{"compound": "breakdown of CH3OH* into CH3* and OH* on an Ir(211) surface carrying a preadsorbed F layer of 12.8 atoms per nm²", "system": "1.09 nm² cell", "method": "rev-vdW-DF2", "remark": "not checked against measurements; the layer rearranges into a higher form than its reference, and a lower one may exist", "reaction energy E_rxn, non-interacting separate adsorbates [eV]": 0.88}
{"compound": "the reaction RuH(PF3)3* → Ru(PF3)3* + H* on Al/Ru-terminated RuAl(110)", "method": "r2SCAN+rVV10//rev-vdW-DF2", "remark": "this method puts whole depositions too far uphill; the slab's lower magnetic state isn't used", "reaction energy E_rxn, non-interacting separate adsorbates [eV]": -0.36}
{"compound": "amorphous SiCN:H dielectric whose H atomic fraction is 21% (represented by Si46N32C26H28)", "system": "reaction Si-N + HCl → Si-Cl + H-N of one molecule with one Si-N bond, mean over 3 typical bonds", "method": "rev-vdW-DF2 on r2SCAN+rVV10 geometries", "remark": "the same calculation in r2SCAN+rVV10 missed its lab check on reaction energies; the glass is a bond-switching model; this glass's gap and easiest reactions may be those of defects; many such bonds gave no path; at some sites the attacked bond doesn't fully break", "ΔEr with respect to the isolated gas molecule and the empty glass host (exothermic if < 0) [eV]": 0.85}
{"compound": "hydroxylated (0001) surface of hexagonal La2O3 with 10.0 OH groups per nm²", "system": "reaction O-H* + O-Zr(C5H5)(NMe2)2* → (O)2Zr(C5H5)(NMe2)* + HNMe2 (later ligand exchange; following O-H* + ZrCp(NMe2)3 → O-Zr(C5H5)(NMe2)2* + HNMe2; the grafted Zr is bonded to one O and one OH of the surface), 1.20 nm² cell", "method": "ωB97M-V//r2SCAN+rVV10", "remark": "not checked against measurements; may be largely strain; other bonds change too", "reaction energy to the separated products [eV]": 0.59, "reaction energy to the adsorbed products, before desorption [eV]": -0.18, "energy cost of desorbing the gaseous product from the surface [eV]": 0.77}
{"compound": "reaction AlH(iPr-amd)* → AlH* + iPr-amd* on Al/Cu-terminated θ-CuAl2(101)", "system": "iPr-amd: N,N'-diisopropylacetamidinate", "method": "rev-vdW-DF2", "remark": "this method puts whole depositions too far uphill", "reaction energy E_rxn, non-interacting separate adsorbates [eV]": 0.41}
{"compound": "the reaction Zr(Cp)* → Zr(cyclo[CCHCHCHCH])* + H* on Al-terminated D023-ZrAl3(110)", "method": "RPBE//rev-vdW-DF2", "remark": "this method puts whole depositions too far uphill", "reaction energy E_rxn, non-interacting separate adsorbates [eV]": 0.76}
{"compound": "5-coordinated surface site of GaF3 (01-12)", "system": "ligand transfer F* + GeCl4 → Cl* + GeFCl3, which hands Cl to a top Ga atom (originally bonded to 5 F), 2.01 nm² cell", "method": "ωB97M-V//r2SCAN+rVV10", "remark": "not checked against measurements; the ligand ends on another atom", "reaction energy from the most stable bound state found to the separated products [eV]": 1.24}
{"compound": "reaction ZrCp2Cl2* + Si* → ZrCp2Cl* + SiCl* on Si-terminated ZrSi2(021) (axes c < a < b)", "method": "r2SCAN+rVV10//rev-vdW-DF2", "remark": "this method puts whole depositions too far uphill", "reaction energy E_rxn, non-interacting separate adsorbates [eV]": 0.00}
{"compound": "rearrangement of adsorbed Ta(CH3O)4(NH3) to adsorbed Ta(CH3OH)(CH3O)3(NH2) on the N-terminated (10-11) surface of ε-TaN", "method": "RPBE//rev-vdW-DF2", "remark": "this method puts whole depositions too far uphill", "reaction energy E_rxn, non-interacting separate adsorbates [eV]": 0.39}
{"compound": "hydrogenated amorphous silicon carbide (SiC:H) with 42% H (modelled as Si40C44H60)", "system": "reaction Si-C + H2S → Si-SH + H-C of one molecule with one Si-C bond, lowest found in a search over such bonds", "method": "r2SCAN on r2SCAN+rVV10 geometries", "remark": "the same calculation in r2SCAN+rVV10 missed its lab check on reaction energies; the glass is a bond-switching model", "ΔEr with respect to the isolated gas molecule and the empty glass host (exothermic if < 0) [eV]": -0.71}
{"compound": "the reaction NO* → N* + O* on Pt(111)", "method": "RPBE//rev-vdW-DF2", "remark": "not checked against measurements", "reaction energy E_rxn, non-interacting separate adsorbates [eV]": 0.26}
{"compound": "reaction Ni(Cp)* → Ni* + (Cp)* on Ni/Si-terminated NiSi(010) (axes b < a < c)", "method": "r2SCAN+rVV10//rev-vdW-DF2", "remark": "this method puts whole depositions too far uphill", "reaction energy E_rxn, non-interacting separate adsorbates [eV]": -0.34}